## CoMnSe$_3$ [Pmn2$_1$, orthorhombic]
r²SCAN+rVV10 results
remark: the magnetic order is undecided
largest local moment: 4.24 μB
net magnetization: 0.11 T
magnitude of the spin polarisation of the Fermi-level density of states: 88 %
energy by which FM order is favored over the best competing order: -96 meV per magnetic atom

## LiHg$_2$GaS$_4$ [I-4, tetragonal]
DFT-HSE06 results
calculated minimum direct energy gap: 2.16 eV

## NiFeHfO5 [Pc]
r²SCAN+U results
volume per atom: 10.4 Å³ per atom

## Sc2ZrTaN5 [Cmcm]
DFT-r2SCAN results
enthalpy of formation: -1.78 eV atom⁻¹

## Mn3Si [P63/mmc], (30-31) surface
DFT-r2SCAN results
surface formation energy: 1.74 J/m2

## Rh$_2$Si(111) slab [Fm-3m, cubic]
DFT-PBEsol results
vacuum work function: 4.98 eV

## Ge3Se4 [R-3m]
r²SCAN+rVV10 results
enthalpy of formation: -0.20 eV atom⁻¹

## Y3O4 [Fd-3m]
DFT-r2SCAN results
largest local moment: 0.03 μB
net magnetization: 0.04 T
magnitude of the spin polarisation of the Fermi-level density of states: 14 %

## ScAs$_3$S$_6$ [P3, trigonal]
r²SCAN+rVV10 results
crystallographic density D$_x$: 3.06 g/cm³
decomposition energy (negative if stable): 51 meV/atom
cohesive energy: 3.82 eV atom⁻¹
total DOS at the Fermi energy: 0.06 per eV per atom

## La$_2$SI$_2$ [R-3m, rhombohedral]
rev-vdW-DF2 results
enthalpy of formation: -1.83 eV atom⁻¹

## Sc$_3$InN$_4$ [Amm2, orthorhombic]
DFT-r2SCAN results
largest local moment: 0.63 μB
net magnetization: 0.00 T
magnitude of the spin polarisation of the Fermi-level density of states: 0.00 %
energy by which FM order is favored over the best competing order: -14 meV per magnetic atom

## ZrTiMn$_3$Si [P6$_3$mc, hexagonal]
DFT-r2SCAN results
bulk modulus K: 101 GPa

## Ru3O4 [Fd-3m]
DFT-r2SCAN results
volume per atom: 11.5 Å³ per atom

## Mg$_3$W$_5$Ag$_2$ [P4/nmm, tetragonal]
DFT-r2SCAN results
crystallographic density D$_x$: 11.59 g/cm³
decomposition energy (negative if stable): 37 meV/atom
cohesive energy: 5.12 eV atom⁻¹
total DOS at the Fermi energy: 0.36 per eV per atom

## KAlSiSe$_4$ [I222, orthorhombic]
r²SCAN+rVV10 results
calculated energy gap: 2.80 eV

## CsAl(PO$_4$)F [P2$_1$3, cubic]
HSEsol results
enthalpy of formation: -2.86 eV atom⁻¹